Formula	Symmetry	Case	Method	Remark	Resonant phonon-scattering frequency [THz]
sapphire (alumina)	-	Mn substituting for Al (Mn_Al), q = -1, spin state 2S = 5	HSE06 (partly with r2SCAN force constants) + T-matrix	not checked against measurements; the defect's scattering is probably a little low; a weak resonance can come from the cell's size; leaves out scattering by the defect's spin or reorientation	5.2
4H-silicon carbide	P6₃mc, No. 186	W interstitial (Wᵢ), 4H, neutral charge state	HSE06 (partly with r2SCAN force constants) + T-matrix	not checked against measurements; from a small supercell, whose images affect the defect strongly	4.3